DFT results

Task: estimate the r2SCAN+rVV10 result for ordered Ba0.5Sr0.5As [Cm, No. 8].
Answer: absolute value of eQV_zz/h at the strontium nucleus 20.5 MHz and highest Sr NQR frequency 3.23 MHz

Q: What does DFT (r2SCAN) give for EuCu2 [Imma, No. 74]?
A: The absolute value of eQV_zz/h at the copper nucleus is 14.7 MHz and the highest Cu NQR frequency is 7.50 MHz.

Q: What does DFT (r2SCAN) give for ScNi4Ge2 [P42/mnm, No. 136]?
A: The absolute value of eQV_zz/h at the nickel nucleus is 4.04 MHz, the highest Ni NQR frequency is 2.17 MHz, the principal component of the electric field gradient at the germanium site is 3.87 ×10²¹ V/m², the (Vxx − Vyy)/Vzz at the Ge site is 0.90, the absolute value of eQV_zz/h at the germanium nucleus is 18.4 MHz and the highest Ge NQR frequency is 2.85 MHz.

Q: What does r2SCAN+rVV10 give for K3Bi3TiS8 [R-3m, No. 166]?
A: The absolute value of eQV_zz/h at the bismuth nucleus is 37.2 MHz, the highest Bi NQR frequency is 5.80 MHz, the principal component of the electric field gradient at the titanium site is 0.88 ×10²¹ V/m², the (Vxx − Vyy)/Vzz at the Ti site is 0.00, the absolute value of eQV_zz/h at the titanium nucleus is 5.27 MHz and the highest Ti NQR frequency is 1.13 MHz.

Q: What does DFT (r2SCAN) give for Ca3AuGa3Sn2 [P-62m, No. 189]?
A: The absolute value of eQV_zz/h at the gallium nucleus is 15.8 MHz, the highest Ga NQR frequency is 7.95 MHz, the principal component of the electric field gradient at the tin site is -26.6 ×10²¹ V/m² and the (Vxx − Vyy)/Vzz at the Sn site is 0.00.

Q: What does DFT (r2SCAN) give for Zn2Ge3O8 [P4332, No. 212]?
A: The absolute value of eQV_zz/h at the germanium nucleus is 16.2 MHz and the highest Ge NQR frequency is 2.63 MHz.

Q: What does DFT (r2SCAN) give for BaZnGe [P63/mmc, No. 194]?
A: The absolute value of eQV_zz/h at the zinc nucleus is 31.2 MHz, the highest Zn NQR frequency is 9.35 MHz, the principal component of the electric field gradient at the germanium site is -4.06 ×10²¹ V/m², the (Vxx − Vyy)/Vzz at the Ge site is 0.00, the absolute value of eQV_zz/h at the germanium nucleus is 19.2 MHz and the highest Ge NQR frequency is 3.21 MHz.

Q: What does r2SCAN+U give for Sr2CrF8 [C2/m, No. 12]?
A: The absolute value of eQV_zz/h at the chromium nucleus is 29.6 MHz and the highest Cr NQR frequency is 16.4 MHz.

Task: estimate the DFT (r2SCAN) result for SrPdCuSb2 [P4/nmm].
Answer: absolute value of eQV_zz/h at the palladium nucleus 75.8 MHz, highest Pd NQR frequency 22.7 MHz, principal component of the electric field gradient at the copper site -0.49 ×10²¹ V/m², (Vxx − Vyy)/Vzz at the Cu site 0.00, absolute value of eQV_zz/h at the copper nucleus 2.59 MHz and highest Cu NQR frequency 1.29 MHz

Task: estimate the DFT (r2SCAN) result for VCrCo2 [P4/mmm, No. 123].
Answer: absolute value of eQV_zz/h at the chromium nucleus 3.42 MHz, highest Cr NQR frequency 1.71 MHz, principal component of the electric field gradient at the cobalt site -1.74 ×10²¹ V/m², (Vxx − Vyy)/Vzz at the Co site 0.51, absolute value of eQV_zz/h at the cobalt nucleus 17.7 MHz and highest Co NQR frequency 3.68 MHz

Task: estimate the DFT (r2SCAN) result for Ag3GaBr2F6 [C2/m, No. 12].
Answer: absolute value of eQV_zz/h at the bromine nucleus 215 MHz and highest Br NQR frequency 113 MHz

Task: estimate the r2SCAN+rVV10 result for Sr6Ge2NS [P21/c].
Answer: absolute value of eQV_zz/h at the nitrogen nucleus 0.254 MHz, highest N NQR frequency 0.243 MHz, principal component of the electric field gradient at the sulfur site 0.95 ×10²¹ V/m², (Vxx − Vyy)/Vzz at the S site 0.72, absolute value of eQV_zz/h at the sulfur nucleus 1.60 MHz and highest S NQR frequency 0.865 MHz